DFT results

Calculations on Al2NiRu [P4/mmm] (+2% equibiaxial strain in (110)) with PBEsol yield an εzz (z normal to the (110) plane) of -1.187 %. Calculations on GeSiN2O [Cc] (+1.5% equibiaxial strain in (010)) with LDA yield a calculated band gap of 3.7 eV. Calculations on CrB-type CaSi (pressure: 8 GPa) with LDA (remark: doubtful) yield an average electron speed at the Fermi level of 3.366 10⁵ m/s. In experiments on ZnLiN (F-43m), the density is 4.61 g/cm³ (antifluorite type) and a = 4.877 Å (fluorite type). Calculations on Nowotny–Juza ZnLiN with PBE yield a mass density of 4.797 g/cm^3, a mean NN distance of 2.133 Å, an a of 4.926 Å and a mean bond length between the N site and its 8 nearest neighbours of 2.133 Å. With PBE+D3(BJ), we obtain for Zn3Cu3OS5 [P3m1] (pressure: 1 GPa) an a of 3.695 Å, a c-axis length of 17.28 Å, a mass density of 4.577 g/cm^3, a mean NN distance of 2.138 Å, a shortest S–neighbor distance in the first coordination shell of 1.657 Å and a maximum first-shell bond length around sulfur of 2.358 Å. With r²SCAN+rVV10, we obtain for SrSnO2 [Cmc21] a harmonic average of the effective mass of holes over crystal directions of 0.466 m₀. Calculations on Li6S2HI [C2] with PBEsol+D3 yield a harmonic average of the effective mass of holes over crystal directions of 1.112 m₀. When CuS (P63/mmc) is measured, the density is 4.76 g/cm³ and a = 3.79 Å (covellite). Calculations on covellite CuS [P63/mmc] with PBEsol yield a mass density of 4.822 g/cm^3, a mean NN distance of 2.181 Å, an a of 3.751 Å, a c-axis length of 16.21 Å and a mean radius of the first coordination shell around the sulfur site of 2.228 Å. Calculations on SnGe [P3m1] (-3.6% uniaxial strain along [0001], other dimensions held) with PBE+rVV10L yield a mean density of states in a window of roughly ±0.2 eV centred on EF of 0.114 states/eV per atom. With GFN1-xTB (tight binding), we obtain for AlGaInP3 [Imm2] an average volume per atom of 23 Å³/atom. With optB88-vdW, we obtain for SnHfP2I2 [Pm] (-2% equibiaxial strain in (100)) a mean density of states in a window of roughly ±0.2 eV centred on EF of 0.368 states/eV per atom, a strain energy of 5.422 meV/atom and a mean in-plane normal stress in the tension-positive convention of -1.377 GPa. Calculations on Na2TaNbO6 [R3] (-2% biaxial strain in the (0001) plane) with PBE yield a strain energy of 9.953 meV/atom and a mean in-plane normal stress in the tension-positive convention of -5.879 GPa.